formula & system & functional & average DOS within approximately ±0.2 eV of the Fermi level [states/eV per atom] & total energy per atom referenced to zero strain [meV per atom] & average in-plane normal stress (+ tensile, − compressive) [GPa] \\
\hline
CaCu5-type SrCu$_{5}$ & +4.5% biaxial strain in the (0001) plane, other dimensions held & AM05 & 0.442 & 32.61 & 7.021 \\